First-principles data

O on N's site (4.4 Å into the electrode from the electrode's outer plane; nearest its centre are O at 0.0 Å, Ti at 2.1 Å and Ti at 2.1 Å) in a stack of monoclinic HfO$_2$(010) sandwiched between TiN(001) electrodes with an excess of 7.5 O atoms/nm² was studied in PBEsol on r2SCAN geometries (remark: atoms' shifts narrowly missed their lab check; one small model of the interface), where its initial-state Ti 2p binding-energy shift caused by the defect (mean over 2 atoms 2.1 Å from the defect's centre) equals 0.10 eV, its initial-state Ti 2p binding-energy shift caused by the defect (mean over 2 atoms 2.2 Å from the defect's centre) equals 0.04 eV, its initial-state Ti 2p binding-energy shift caused by the defect (one atom 2.4 Å from the defect's centre) equals -0.03 eV, its initial-state Ti 2p binding-energy shift caused by the defect (one atom 2.5 Å from the defect's centre) equals -0.03 eV, its initial-state N 1s binding-energy shift caused by the defect (mean over 2 atoms 2.9 Å from the defect's centre, the lower in value of 2 sorts there) equals -0.10 eV and its initial-state N 1s binding-energy shift caused by the defect (mean over 4 atoms 2.9 Å from the defect's centre, the higher in value of 2 sorts there) equals 0.02 eV.
Within PBEsol ΔSCF on r2SCAN+rVV10 geometries, a C atom (bonded to 3 H and Al; one of 2 alike) of intact adsorbed AlMe2Cl on bare α-quartz SiO2(0001), closed by siloxane bridges (coverage 0.70 per nm²) (remark: not checked against measurements) is found to have a core-level C 1s binding-energy shift (relative to C bonded to 3 H and Al in gaseous AlMe2Cl) of -1.45 eV.
Vanadium incorporated on the Mg sublattice in MgO (magnesium oxide) (in its lowest form at each charge) was studied in r2SCAN (remark: not checked against measurements), where its relaxation volume (charge +2, Fermi level at the valence band top) equals 2.1 Å³ and its relaxation volume (charge +2, Fermi level at the conduction band bottom) equals 21.7 Å³.
Within rev-vdW-DF2//r2SCAN+rVV10, the reaction Sn(Me2amd)* + F* + H(Me2amd)(g) → Sn(Me2amd)2* + HF(g) (Me2amd = N,N'-dimethylacetamidinate) at a top Sn atom (originally bonded to 5 O and 1 F) on fluorinated rutile SnO2(110), with 9.3 F per nm² (1.29 nm² cell) (remark: not checked against measurements; a state may be metastable; sensitive to the slab's thickness) is found to have a reaction energy of the ligand's uptake of 0.62 eV.
Within r2SCAN+rVV10, a slab model of the tetragonal Hf$_{0.5}$Zr$_{0.5}$O$_2$ (001) surface (P42/nmc, free-standing, 8 cation layers) (indexed on a 3.6 × 3.6 × 5.2 Å cell, Hf and Zr in alternate planes, with 2 H2O taken up on each face per 26 Å² cell) (remark: not checked against measurements; it may have no barrier to the lower form; sensitive to the arrangement of H; only metastable) is found to have a spacing between cation layers 1 and 2 (counted from the face with the higher vacuum level) of 2.554 Å, a spacing between cation layers 2 and 3 (counted from the face with the higher vacuum level) of 2.553 Å, a spacing between cation layers 3 and 4 (counted from the face with the higher vacuum level) of 2.572 Å, a spacing between cation layers 4 and 5 (counted from the face with the higher vacuum level) of 2.581 Å, a spacing between cation layers 5 and 6 (counted from the face with the higher vacuum level) of 2.586 Å and a spacing between cation layers 6 and 7 (counted from the face with the higher vacuum level) of 2.589 Å.
Within rev-vdW-DF2, the reaction MoO$_2$Cl$_2$* + H* → MoO$_2$Cl* + HCl* on Si-terminated Mo$_3$Si(110) precovered with 14.8 H per nm² (1.35 nm² cell) (remark: this method missed its lab check on clean surfaces' barriers; the layer rearranges into a higher form than its reference, and a lower one may exist) is found to have an energy of the transition state less that on the clean surface, both relative to the gas of 0.36 eV.
Within HSE06+D3(BJ)//r2SCAN+rVV10, a Fe monomer on bare GaN(10$\bar{1}$0) (remark: the same calculation in r2SCAN+rVV10 missed its lab check on metal adatoms; the adatom is metastable, as it's lower once it enters or rearranges the surface) is found to have an adsorption energy from the free atom (negative if bound) of -2.544 eV.
Within r2SCAN, an O atom (bonded to 3 In; to 3 In and 1 Ga without the defect; 1.91 Å from the defect) at an O vacancy holding one H (charge +1; as H on metal; the missing O was bonded to 2 In and 2 Ga; nearest metals In at 1.9 Å, Ga at 2.0 Å, In at 2.1 Å, Ga at 2.9 Å and Ga at 3.6 Å) in amorphous In-Ga oxide (In:Ga = 2:1) (remark: not checked against measurements; a learned potential made the glass; includes a lasting rearrangement of the glass; without the cell's charged background, about 0.2 eV higher per unit of positive charge; with the core hole its sign may differ) is found to have an initial-state O 1s binding-energy shift (relative to its element's mean in the defect-free film) of -0.43 eV and an initial-state O 1s binding-energy shift (relative to the same atom without the defect) of -0.37 eV.
Within rev-vdW-DF2//r2SCAN+rVV10, the reaction ScBr* + F* + SiBr4(g) → ScBr2* + SiFBr3(g) at a top Sc atom (originally bonded to 6 F) on ScF$_3$(100) surface at a six-coordinate site (1.62 nm² cell) (remark: not checked against measurements) is found to have a reaction energy of the ligand's uptake of -0.29 eV.
Si-C oxidation in Si(OH)$_2$F-CH$_3$ (carbon-doped oxide low-k cluster model) by H$_2$O$_2$ with F⁻, aqueous (3 further explicit waters, etchant at 1 mol/L, its parts already together, multistep oxidation) was studied in r2SCAN-D4/SMD//B3LYP-D4 (remark: this method missed its lab check), where its Gibbs energy of the reactant complex relative to the separated reactants (25 °C) equals -4.1 kJ/mol, its Gibbs energy of the first transition state relative to the separated reactants (Si-O forms and 2 H transfers, 25 °C) equals 49.1 kJ/mol, its Gibbs energy of the intermediate relative to the separated reactants (adduct, 25 °C) equals 45.6 kJ/mol, its Gibbs energy of the second transition state relative to the separated reactants (C-O forms, Si-C breaks, O-O breaks and H transfer, 25 °C) equals 88.7 kJ/mol and its Gibbs energy of the product complex relative to the separated reactants (25 °C) equals -328.3 kJ/mol.
An O atom (bonded to 1 In and 2 Ga; 3.02 Å from the defect) at an O vacancy holding one H (charge -1; as H on metal; the missing O was bonded to 3 Ga; nearest metals Ga at 2.0 Å, Ga at 2.0 Å, Ga at 2.6 Å, In at 3.2 Å and Ga at 3.3 Å) in amorphous In-Ga oxide (In:Ga = 1:2) was studied in LAK on r2SCAN geometries (remark: such values missed their lab check; a learned potential made the glass; metals trap two of the electrons, and in HSE06 such forms are almost never as stable as charge +1), where its quadrupole coupling C_Q of ¹⁷O equals 5.24 MHz.
The point defect Pb$_\text{Mg}$ in tetragonal magnesium fluoride was studied in DD-RSH-CAM, where its distance from the Pb atom to its nearest neighbour, F (charge +2) equals 2.01 Å, its displacement of the Pb atom from the lattice site (charge +2) equals 0.00 Å, its distance from the Pb atom to its nearest neighbour, F (charge +1) equals 2.16 Å, its displacement of the Pb atom from the lattice site (charge +1) equals 0.02 Å, its distance from the Pb atom to its nearest neighbour, F (charge 0) equals 2.31 Å and its displacement of the Pb atom from the lattice site (charge 0) equals 0.13 Å.